First-principles data

At the PET-MAD (a learned potential) level, O_ads on Ru(0001) covered with one monolayer of Re shows an E_ads(O) at 1/4 ML of -4.21 eV, a differential adsorption energy of oxygen on going from 1/4 to 1/2 monolayer of -4.31 eV, a differential adsorption energy of oxygen on going from 1/2 to 1 monolayer of -3.75 eV and a frequency of the oxygen vibration normal to the surface at 1/4 ML coverage of 530 cm⁻¹.
At the BEEF-vdW (VASP, free layers: 2, k points: 12, layers: 4) level, O on Al(111) under +0.5% strain shows an E_ads(O) at 1/4 ML of -4.31 eV, a differential adsorption energy of oxygen on going from 1/4 to 1/2 monolayer of -4.67 eV, a differential adsorption energy of oxygen on going from 1/2 to 1 monolayer of -4.91 eV, a work function change at 1/4 ML of 0.01 eV and a frequency of the oxygen vibration normal to the surface at 1/4 ML coverage of 366 cm⁻¹.
According to PET-MAD (a learned potential), an O adlayer on a monolayer Mo film on Pt(111) under an imposed strain of +2.4% has an E_ads(O) at 1/4 ML of -5.53 eV, a differential adsorption energy of oxygen on going from 1/4 to 1/2 monolayer of -5.58 eV, a differential adsorption energy of oxygen on going from 1/2 to 1 monolayer of -4.81 eV and a frequency of the oxygen vibration normal to the surface at 1/4 ML coverage of 485 cm⁻¹.
According to PET-MAD (a learned potential), O/Pd/Ni/Pd(111) at +1.5% strain has an E_ads(O) at 1/4 ML of -1.99 eV, a differential adsorption energy of oxygen on going from 1/4 to 1/2 monolayer of -1.52 eV, a differential adsorption energy of oxygen on going from 1/2 to 1 monolayer of -0.375 eV and a frequency of the oxygen vibration normal to the surface at 1/4 ML coverage of 430 cm⁻¹.
According to BEEF-vdW (Quantum ESPRESSO), oxygen on a monolayer of Re on W(110) at -4.9% strain has an E_ads(O) at 1/4 ML of -3.12 eV, a differential adsorption energy of oxygen on going from 1/4 to 1/2 monolayer of -2.90 eV, a differential adsorption energy of oxygen on going from 1/2 to 1 monolayer of -2.37 eV, a work function change at 1/4 ML of 0.31 eV and a frequency of the oxygen vibration normal to the surface at 1/4 ML coverage of 521 cm⁻¹.
At the PET-MAD (a learned potential) level, O on the Ru(0001)-supported Tc monolayer with an interlayer of Pt shows an E_ads(O) at 1/4 ML of -4.68 eV, a differential adsorption energy of oxygen on going from 1/4 to 1/2 monolayer of -4.28 eV, a differential adsorption energy of oxygen on going from 1/2 to 1 monolayer of -3.91 eV and a frequency of the oxygen vibration normal to the surface at 1/4 ML coverage of 505 cm⁻¹.
At the PET-MAD (a learned potential) level, O on V(110) under +4% strain shows an E_ads(O) at 1/4 ML of -6.40 eV, a differential adsorption energy of oxygen on going from 1/4 to 1/2 monolayer of -5.93 eV, a differential adsorption energy of oxygen on going from 1/2 to 1 monolayer of -5.03 eV and a frequency of the oxygen vibration normal to the surface at 1/4 ML coverage of 512 cm⁻¹.
According to PET-MAD (a learned potential), chemisorbed O on 1 ML of Pt on Rh-covered Ru(0001) strained by +2% has an E_ads(O) at 1/4 ML of -1.71 eV, a differential adsorption energy of oxygen on going from 1/4 to 1/2 monolayer of -1.14 eV, a differential adsorption energy of oxygen on going from 1/2 to 1 monolayer of 0.0488 eV and a frequency of the oxygen vibration normal to the surface at 1/4 ML coverage of 428 cm⁻¹.
According to PET-MAD (a learned potential), O_ads on Ru(0001) covered with one monolayer of Tc has an E_ads(O) at 1/4 ML of -4.37 eV, a differential adsorption energy of oxygen on going from 1/4 to 1/2 monolayer of -4.23 eV, a differential adsorption energy of oxygen on going from 1/2 to 1 monolayer of -3.96 eV and a frequency of the oxygen vibration normal to the surface at 1/4 ML coverage of 520 cm⁻¹.
At the the mean of r2SCAN and BEEF-vdW level, oxygen on Ta(110) at -3% strain shows an E_ads(O) at 1/4 ML of -4.84 eV, a work function change at 1/4 ML of -0.32 eV and an energy change on swapping the surface and subsurface layers under oxygen of 0.00 eV/atom.
At the BEEF-vdW (VASP) level, O on Nb(110) under +0.8% strain shows an E_ads(O) at 1/4 ML of -4.78 eV and a differential adsorption energy of oxygen on going from 1/4 to 1/2 monolayer of -4.53 eV.
According to PET-MAD (a learned potential), O_ads on Ir(111) covered with one monolayer of Os has an E_ads(O) at 1/4 ML of -3.75 eV, a differential adsorption energy of oxygen on going from 1/4 to 1/2 monolayer of -3.13 eV, a differential adsorption energy of oxygen on going from 1/2 to 1 monolayer of -2.60 eV and a frequency of the oxygen vibration normal to the surface at 1/4 ML coverage of 511 cm⁻¹.
At the PET-MAD (a learned potential) level, O_ads on Ta(110) covered with one monolayer of Pt shows an E_ads(O) at 1/4 ML of -1.41 eV, a differential adsorption energy of oxygen on going from 1/4 to 1/2 monolayer of -0.963 eV, a differential adsorption energy of oxygen on going from 1/2 to 1 monolayer of 0.069 eV and a frequency of the oxygen vibration normal to the surface at 1/4 ML coverage of 375 cm⁻¹.
According to the mean of r2SCAN and BEEF-vdW, O/Tc/W/Tc(0001) at +7.5% strain has an E_ads(O) at 1/4 ML of -3.97 eV, a differential adsorption energy of oxygen on going from 1/4 to 1/2 monolayer of -3.74 eV, a differential adsorption energy of oxygen on going from 1/2 to 1 monolayer of -2.67 eV, a frequency of the oxygen vibration normal to the surface at 1/4 ML coverage of 446 cm⁻¹ and an energy change on swapping the surface and subsurface layers under oxygen of -0.097 eV/atom.
At the r2SCAN (our DFT code) level, O/Re/Pt/Re(0001) at -3.8% strain shows an E_ads(O) at 1/4 ML of -3.43 eV, a differential adsorption energy of oxygen on going from 1/4 to 1/2 monolayer of -3.40 eV, a differential adsorption energy of oxygen on going from 1/2 to 1 monolayer of -3.02 eV and a frequency of the oxygen vibration normal to the surface at 1/4 ML coverage of 574 cm⁻¹.
According to PET-MAD (a learned potential), oxygen on a monolayer of Hf on Ir(111) has an E_ads(O) at 1/4 ML of -5.89 eV, a differential adsorption energy of oxygen on going from 1/4 to 1/2 monolayer of -5.06 eV, a differential adsorption energy of oxygen on going from 1/2 to 1 monolayer of -4.78 eV and a frequency of the oxygen vibration normal to the surface at 1/4 ML coverage of 568 cm⁻¹.
At the PET-MAD (a learned potential) level, oxygen on Rh(111) at +0.8% strain shows an E_ads(O) at 1/4 ML of -3.01 eV, a differential adsorption energy of oxygen on going from 1/4 to 1/2 monolayer of -2.47 eV, a differential adsorption energy of oxygen on going from 1/2 to 1 monolayer of -1.43 eV and a frequency of the oxygen vibration normal to the surface at 1/4 ML coverage of 506 cm⁻¹.
At the PET-MAD (a learned potential) level, O/Cu/Pt/Cu(111) at +6% strain shows an E_ads(O) at 1/4 ML of -3.00 eV, a differential adsorption energy of oxygen on going from 1/4 to 1/2 monolayer of -1.84 eV, a differential adsorption energy of oxygen on going from 1/2 to 1 monolayer of -0.237 eV and a frequency of the oxygen vibration normal to the surface at 1/4 ML coverage of 427 cm⁻¹.
According to PET-MAD (a learned potential), oxygen on Ru(0001) at +1% strain has an E_ads(O) at 1/4 ML of -3.73 eV, a differential adsorption energy of oxygen on going from 1/4 to 1/2 monolayer of -3.43 eV, a differential adsorption energy of oxygen on going from 1/2 to 1 monolayer of -2.46 eV and a frequency of the oxygen vibration normal to the surface at 1/4 ML coverage of 504 cm⁻¹.
At the PET-MAD (a learned potential) level, an O adlayer on a monolayer Ag film on Os(0001) under an imposed strain of +1.6% shows an E_ads(O) at 1/4 ML of -1.45 eV, a differential adsorption energy of oxygen on going from 1/4 to 1/2 monolayer of 0.0387 eV, a differential adsorption energy of oxygen on going from 1/2 to 1 monolayer of 1.13 eV and a frequency of the oxygen vibration normal to the surface at 1/4 ML coverage of 435 cm⁻¹.
According to r2SCAN (our DFT code, four layers), chemisorbed oxygen on Lu(0001) has an E_ads(O) at 1/4 ML of -6.67 eV, a work function change at 1/4 ML of 0.081 eV and a frequency of the oxygen vibration normal to the surface at 1/4 ML coverage of 263 cm⁻¹.
According to HSE06 (VASP), oxygen on a monolayer of Nb on Mo(110) has an E_ads(O) at 1/4 ML of -4.97 eV and a work function change at 1/4 ML of -0.20 eV.
At the the mean of r2SCAN and BEEF-vdW level, O_ads on Mo(110) covered with one monolayer of W shows an E_ads(O) at 1/4 ML of -4.09 eV, a differential adsorption energy of oxygen on going from 1/4 to 1/2 monolayer of -4.02 eV, a differential adsorption energy of oxygen on going from 1/2 to 1 monolayer of -3.52 eV, a work function change at 1/4 ML of -0.08 eV, a frequency of the oxygen vibration normal to the surface at 1/4 ML coverage of 506 cm⁻¹ and an energy change on swapping the surface and subsurface layers under oxygen of -0.12 eV/atom.
At the PET-MAD (a learned potential) level, O on Pb(111) under +1% strain shows an E_ads(O) at 1/4 ML of -2.41 eV, a differential adsorption energy of oxygen on going from 1/4 to 1/2 monolayer of -2.50 eV, a differential adsorption energy of oxygen on going from 1/2 to 1 monolayer of -2.72 eV and a frequency of the oxygen vibration normal to the surface at 1/4 ML coverage of 274 cm⁻¹.
At the PET-MAD (a learned potential) level, chemisorbed O on 1 ML of Rh on Os-covered Pt(111) strained by +3% shows an E_ads(O) at 1/4 ML of -2.95 eV, a differential adsorption energy of oxygen on going from 1/4 to 1/2 monolayer of -2.46 eV, a differential adsorption energy of oxygen on going from 1/2 to 1 monolayer of -1.71 eV and a frequency of the oxygen vibration normal to the surface at 1/4 ML coverage of 428 cm⁻¹.
According to HSE06 (our DFT code), oxygen on Ti(0001) has an E_ads(O) at 1/4 ML of -6.50 eV, a differential adsorption energy of oxygen on going from 1/4 to 1/2 monolayer of -6.16 eV and a work function change at 1/4 ML of -0.32 eV.
According to BEEF-vdW (VASP, free layers: 2, k points: 12, layers: 4), O on Be(0001) under +5% strain has an E_ads(O) at 1/4 ML of -4.14 eV and a differential adsorption energy of oxygen on going from 1/4 to 1/2 monolayer of -4.38 eV.
At the the mean of r2SCAN and BEEF-vdW level, oxygen on Ir(111) at +6.5% strain shows an E_ads(O) at 1/4 ML of -2.36 eV, a work function change at 1/4 ML of -0.059 eV, a frequency of the oxygen vibration normal to the surface at 1/4 ML coverage of 372 cm⁻¹ and an energy change on swapping the surface and subsurface layers under oxygen of 0.00 eV/atom.
According to HSE06 (our DFT code, free layers: 2, k points: 12, layers: 4), O on Cu(111) under +3% strain has an E_ads(O) at 1/4 ML of -1.28 eV, a differential adsorption energy of oxygen on going from 1/4 to 1/2 monolayer of 0.0132 eV, a differential adsorption energy of oxygen on going from 1/2 to 1 monolayer of 1.52 eV and a work function change at 1/4 ML of 1.22 eV.
At the the mean of r2SCAN and BEEF-vdW level, O on Sc(0001) under +2.2% strain shows an E_ads(O) at 1/4 ML of -6.58 eV, a work function change at 1/4 ML of 0.04 eV and an energy change on swapping the surface and subsurface layers under oxygen of 0.00 eV/atom.
At the PET-MAD (a learned potential) level, an O adlayer on a monolayer Mg film on Pt(111) under an imposed strain of +9% shows an E_ads(O) at 1/4 ML of -5.32 eV, a differential adsorption energy of oxygen on going from 1/4 to 1/2 monolayer of -4.97 eV, a differential adsorption energy of oxygen on going from 1/2 to 1 monolayer of -3.89 eV and a frequency of the oxygen vibration normal to the surface at 1/4 ML coverage of 396 cm⁻¹.
At the the mean of r2SCAN and BEEF-vdW level, O on Ni(111) under -4.5% strain shows an E_ads(O) at 1/4 ML of -2.14 eV, a differential adsorption energy of oxygen on going from 1/4 to 1/2 monolayer of -0.812 eV, a differential adsorption energy of oxygen on going from 1/2 to 1 monolayer of 0.939 eV, a work function change at 1/4 ML of 0.98 eV and an energy change on swapping the surface and subsurface layers under oxygen of 0.00 eV/atom.